Simulation summary

ωB97M-V/SMD//B3LYP-D4 gives the aqueous cleavage of the Si-O bond of Si(OH)2-O in the ring Si(OH)2O(Si(OH)2O)3 (a cluster model of SiO2) by HF with H3O⁺ (3 more waters included explicitly, 1 mol dm⁻³ etchant with its components already associated, proceeds associatively, not by the lowest path found) (remark: this method missed its lab check) a Gibbs free energy barrier at 25 °C (largest rise from the reactants or any preceding minimum) of 47.0 kJ mol⁻¹.
ωB97M-V//r2SCAN+rVV10 gives the reaction Si3H8(g) + H* → Si2H5* + SiH4(g) (exchange with a surface group; the molecule's Si atom gives one of its own H atoms to the leaving group, and takes the surface's) at a surface Ge atom next to Ge on hydrogen-passivated silicon (001) surface with 2×1 periodicity (A = 2.36 nm² per surface cell) (remark: not checked against measurements) a binding energy before reaction (negative if bound) of -0.61 eV, a reaction energy ΔE, separated reactants → separated products of -0.62 eV, a ΔE_rxn from the separated reactants to the adsorbed products, prior to desorption of -0.90 eV and a product desorption energy of 0.28 eV.
transition-state theory on r2SCAN+rVV10 predicts that the reaction HfCl4 → HfCl3* + Cl* at a full inhibitor layer of bis(dimethylamino)dimethylsilane (bound by SiMe2(NMe2)2 → SiC6H17N2* + ½ H2; 1.9 per nm²) on bare Ru(0001) (1.57 nm² cell, gas at 10 Pa) (remark: not checked against measurements; an unconfirmed saddle; the inhibitors move aside, over an unknown barrier; with estimated vibrations) has an Arrhenius Ea of the reaction from the adsorbed state at 250 °C of 0.18 eV, a log10 of the pre-exponential factor for the reaction from the adsorbed state in s⁻¹ at 250 °C of 13.1, a log10 of the rate constant from the adsorbed state in s⁻¹ at 250 °C of 11.4, a lg(k_rev/s⁻¹), T = 250 °C of 4.5 and a log10 of forward reaction events per site per second at 250 °C, disregarding the reverse reaction of 4.1.
ωB97X-D3(BJ) gives gaseous AcOtBu (name: tert-butyl acetate) a carbon–hydrogen bond length of 1.100 Å, a shortest C–C bond distance of 1.511 Å, a longest C–C bond distance of 1.528 Å, a shortest C–O bond of 1.208 Å and a longest C–O bond distance of 1.466 Å.
r2SCAN+rVV10//rev-vdW-DF2 gives the reaction TiCp(NH)Cl2* → Ti(HCl)CpNCl* on N/Ti-terminated TiN(100) (remark: the same calculation in rev-vdW-DF2 missed its lab check; only an estimate, as no saddle converged; the top lies below the separated reactants or products) an ETS − EIS, with the adsorbed reactant as initial state of 2.47 eV.
r2SCAN molecular dynamics gives the recoil ejection of HCl from the surface of α-quartz SiO2(0001) with 9.7 geminal silanols per nm², then modified (added HCl: 0.7 per nm²) (kick along the outward normal to the group HCl as a whole, which has no covalent bonds to the surface and whose Cl is outermost, 1.44 nm² cell at 0 K, one trajectory after a recoil of 0.4004 eV) a HCl restoring force (t = 37.3 fs) of 0.31 eV/Å, a HCl restoring force (t = 83.8 fs) of 0.25 eV/Å and a HCl restoring force (t = 157.3 fs) of 0.07 eV/Å.
r2SCAN+rVV10 gives a freestanding anatase-phase (I41/amd) TiO2 nanosheet with (101) faces and 4 cation layers (2×1 cell, with 1 × (O replaced by 2 F) on each face per 39 Å² cell) (remark: not checked against measurements) an average bond length d_avg of F at the surface (cation coordination number 1) of 1.76 Å, an average Bader charge of surface F bonded to 1 cation of -0.58 e, an average metal–fluorine bond distance for surface F bonded to 2 cations of 1.99 Å, an average Bader charge on surface F atoms bonded to 2 cations of -0.71 e, an average metal–oxygen bond distance for surface O bonded to 2 cations of 1.82 Å and an average Bader charge on surface O atoms bonded to 2 cations of -1.01 e.
RPBE gives orthorhombic ScGe (scandium monogermanide) [Cmcm, orthorhombic] (remark: not checked against measurements) an a-axis ρ₀λ figure of merit in the constant-mean-free-path approximation of 50.1 ×10⁻¹⁶ Ω m², a b-axis ρ₀λ figure of merit in the constant-mean-free-path approximation of 29.8 ×10⁻¹⁶ Ω m², a resistivity–mean free path product for transport along c, constant-λ approximation of 7.60 ×10⁻¹⁶ Ω m² and a direction-averaged ρ₀λ product (constant mean free path approximation) of 16.2 ×10⁻¹⁶ Ω m².
r²SCAN predicts that the O_i–S_Cu defect pair in cubic Cu (copper) [Fm-3m, cubic] (108-site cell, 2.64 Å separation, no common host neighbours, O with 5 Cu neighbours) has a displacement of S from the ideal lattice site of 0.68 Å.
rev-vdW-DF2 gives the reaction Ru(C6H6)(chd)* → Ru(chd)* + C6H6* on Al-terminated RuAl(100) (chd: 1,3-cyclohexadiene) (remark: this method puts whole depositions too far uphill) an energy change of the surface reaction, each species adsorbed on its own of -2.46 eV.
ωB97M-V//ωB97X-D3(BJ) gives the gas-phase ligand exchange Al(CH3CH(CH3)O)(CH3)2 + AlH3 → AlH(CH3CH(CH3)O)(CH3) + AlH2(CH3) (remark: not checked against measurements) an enthalpy change from reactants to products at 298 K of 0.3 kJ mol⁻¹, a molar Gibbs energy change on reaction at 100 °C and a pressure of 1 bar of -3.4 kJ mol⁻¹, a molar Gibbs energy change on reaction at 200 °C and a pressure of 1 bar of -4.4 kJ mol⁻¹, a molar Gibbs energy change on reaction at 300 °C and a pressure of 1 bar of -5.5 kJ mol⁻¹ and a molar Gibbs energy change on reaction at 400 °C and a pressure of 1 bar of -6.5 kJ mol⁻¹.
LDA predicts that ZrO2 in the antipolar Pbca structure with a cation-site Si doping level of 3.12% (fully relaxed Zr31SiO64 supercell, one special quasi-random structure) (remark: not checked against measurements) has a min(apc, bpc, cpc) of 4.976 Å, an intermediate edge length of the pseudocubic cell of 5.028 Å and a longest pseudocubic lattice parameter of 5.194 Å.
scalar-relativistic Hartree-Fock gives a free pair of neutral calcium and zirconium atoms (lowest-energy state found, with respect to the isolated atoms) (remark: not checked against measurements) an interatomic potential at 2 Å of 4.466 eV, an interatomic potential at 2.2 Å of 2.525 eV, an interatomic potential at 2.4 Å of 1.356 eV and an interatomic potential at 2.6 Å of 0.652 eV.
LAK on r2SCAN geometries predicts that an O atom (bonded to 3 Ga at 1.80 to 2.14 Å) (the higher in coupling of 2 such) in Ga2O3 in the amorphous phase (quenched structure 4, no defects) (remark: such values missed their lab check; a learned potential made the glass) has a ¹⁷O quadrupolar coupling constant C_Q of 4.98 MHz.
scalar-relativistic r2SCAN predicts that a free pair of neutral fluorine and chromium atoms (lowest state found, head-on (180° c.m. scattering), c.m. energies) (remark: not checked against measurements) has a distance of closest approach at 1000 eV of 0.3868 Å and a distance of closest approach at 3000 eV of 0.2396 Å.
RPBE predicts that interstitial H in 2H-MoS2 [P63/mmc] (2H polytype, at the measured lattice, charge 0, Cs symmetry, local vibrational mode: the 2nd highest of 3, a bend or wag of H across its bond to S) has a harmonic vibrational frequency of 576 1/cm.
RPBE predicts that an isolated Cu adatom on O-covered W(110) (0.5 ML O in threefold hollows, 2×1 structure) (not reacted with the substrate) (remark: the same calculation in r2SCAN+rVV10 missed its lab check) has an adsorption energy relative to the isolated gas-phase atom (positive = exothermic) of 2.33 eV.
r2SCAN+rVV10 on rescaled rev-vdW-DF2 geometries predicts that O in place of one Si atom 0.5 Å below the Si-terminated tetragonal MoSi2(112) surface (O relaxes off the site) (remark: the same calculation in rev-vdW-DF2 missed its lab check on pure metals) has a substitution energy of O for Si (O referenced to gas-phase H2O minus H2, Si to solid Si) of 0.40 eV and a solute segregation energy (zero at the corresponding site 4.4 Å deep, negative where this site is more stable) of -3.21 eV.
B2GP-PLYP-D3(BJ)//ωB97X-D3(BJ) gives the electron-attachment-induced fragmentation of vapor-phase SbF5 into SbF4⁻ and neutral F (remark: not checked against measurements) a minimum energy thermochemically required for the reaction at 0 K of -0.45 eV.
PBEsol predicts that orthorhombic Au3 Lu1 [Pmmn, orthorhombic] (crystal structure from r2SCAN, cell edges a, c, b in order of increasing length) has a ballistic conductance per unit area across the (001) plane of 0.415 ×10¹⁵ S/m², a ballistic conductance per unit area across the (100) plane of 0.553 ×10¹⁵ S/m², a ballistic conductance per unit area across the (010) plane of 0.586 ×10¹⁵ S/m², a ballistic conductance per unit area across the (110) plane of 0.553 ×10¹⁵ S/m², a ballistic conductance per unit area across the (101) plane of 0.513 ×10¹⁵ S/m² and a ballistic conductance per unit area across the (011) plane of 0.529 ×10¹⁵ S/m².
HISS gives interstitial H near the interface of Si4O5N2 on Si(001) (0.9 Å into the Si from interface 1, bonded to 1 N at charge +1, bonded to 1 Si at charge -1) (remark: one site in one model; a lower state of another sort isn't counted; its depth differs with its charge; the same calculation in HSE06 missed its lab check) a U_eff (q = 0) of -1.45 eV.
LAK + Boltzmann transport with a constant mean free path predicts that L10 PtCd (relaxed using the r2SCAN functional) (remark: the same calculation in r2SCAN missed its lab check; the mean Hall coefficient's sign depends on the scattering that is assumed) has a weak-field ordinary Hall coefficient at 295 K with the magnetic field along the a axis of -0.612 ×10⁻¹⁰ m³/C, a RH (ordinary, B → 0, B ∥ c, T = 295 K, negative if electron-like) of 3.93 ×10⁻¹⁰ m³/C and a 295 K ordinary Hall coeff. (low field, avg. over directions, − for electrons, + for holes) of 0.900 ×10⁻¹⁰ m³/C.
LDA gives the antipolar Pbca phase of Hf0.5Zr0.5O2 with Bi substituted on 12.5% of the cation sites and 3.12% of the O sites vacant for charge compensation (fully relaxed Hf14Zr14Bi4O62 supercell, one special quasi-random structure) (remark: not checked against measurements) a min(apc, bpc, cpc) of 5.022 Å, an intermediate edge length of the pseudocubic cell of 5.089 Å and a longest pseudocubic lattice parameter of 5.229 Å.
r²SCAN predicts that chlorine substituting for oxygen in amorphous indium zinc oxide with In:Zn = 1:1 (O site, defect-free cell: d(O–Zn) = 1.96, 2.22 Å, d(O–In) = 2.09, 2.14 Å) (remark: a learned potential made the glass; not checked against measurements; one site in one model; in a larger cell the conduction band may take its electrons; includes a lasting rearrangement of the glass) has a charge-state transition level (−1/+1) under the CBM of -1.32 eV.
r2SCAN+rVV10 predicts that a free-standing (100) slab of polar orthorhombic (Pca21) Hf0.5Zr0.5O2 with 6 cation layers (polar axis c, Hf and Zr in alternate planes, 1×2 cell, bare, doped with 1 La for Hf and 1 interstitial H per 51 Å² cell, dopants in the second cation layer at the face with the lower vacuum level before doping) (remark: not checked against measurements; includes a move of the H to the surface) has a ΔE_sol (host + hexagonal La2O3 + H2O → doped host + monoclinic HfO2) of -0.372 eV per La and a change with doping in E_vac(high) − E_vac(low), with high and low denoting the faces as ranked before doping of 0.74 eV.
r²SCAN predicts that a Zn atom (bonded to 3 O; to 4 O without the defect; 2.50 Å from the defect) at an O vacancy holding two H (charge 0; as two H on metals; the missing O was bonded to 2 In and 1 Zn; nearest metals In at 2.1 Å, In at 2.5 Å, Zn at 2.5 Å, Zn at 2.6 Å and Zn at 3.7 Å) in amorphous InGaZnO4 of low density (4.75 g/cm³) (remark: such values missed their lab check; a learned potential made the glass) has a ⁶⁷Zn quadrupole coupling constant (C_Q) of 57.4 MHz and a quadrupolar asymmetry of 0.29.
PBE0-D3(BJ)//ωB97X-D3(BJ) gives the gas-phase dissociative ionization e⁻ + WO2H(OiPr) → W(O)H(OiPr) + O⁺ + 2 e⁻ (remark: not checked against measurements) a minimum energy thermochemically required for the reaction at 0 K of 21.10 eV.
scalar-relativistic PBE0 predicts that a free pair of neutral rubidium and ruthenium atoms (collision treated classically, repulsive wall only, lowest state found, as a function of relative translational energy) (remark: not checked against measurements) has a σMT(E = 100 eV) of 4.66 Å², a σMT(E = 300 eV) of 3.02 Å², a σMT(E = 1000 eV) of 1.68 Å² and a σMT(E = 3000 eV) of 0.872 Å².
LAK on r2SCAN geometries predicts that an O atom (bonded to 1 In and 2 Ga; 3.09 Å from the defect) at interstitial H (charge -1; as H on metal; nearest metals In at 1.7 Å, In at 3.1 Å, In at 3.3 Å, Ga at 3.6 Å and Zn at 3.7 Å) in amorphous 3:1:2 indium-gallium-zinc oxide (remark: such values missed their lab check; a learned potential made the glass; usually not the lowest form at this charge) has a ¹⁷O quadrupolar coupling constant C_Q of 4.80 MHz.
DLPNO-CCSD(T)/CBS//B3LYP-D4 plus ωB97M-V/SMD solvation gives the reaction Si(SiH3)2F-SiH3 + OH⁻ (Si-Si cleavage, aqueous, Si cluster model) (microsolvated by 3 extra waters, 1 mol/L etchant, associative route) (remark: this method missed its lab check; rough, as its top isn't a saddle) a Gibbs free energy barrier at 25 °C (largest rise from the reactants or any preceding minimum) of 26.9 kJ mol⁻¹ and a base-10 logarithm of the per-bond Eyring rate in s⁻¹ at 25 °C and an etchant concentration of 1 mol L⁻¹ of 8.1.
transition-state theory on ωB97M-V//PBE0-D3(BJ) with Lindemann falloff predicts that the gas-phase reaction Al(C2H5)2(CH3) → AlH(C2H5)(CH3) + C2H4 (remark: this method missed its lab check on main-group rates) has a log₁₀ of the unimolecular rate constant k_uni (s⁻¹) at 300 °C in 100 Pa of N2 of 0.6.
ωB97X-D3(BJ) predicts that gaseous SiMe3(OCH2CF3)⁺ (doublet, cation of: trimethyl(2,2,2-trifluoroethoxy)silane) has a θ_max(C–Si–O) of 118 degrees.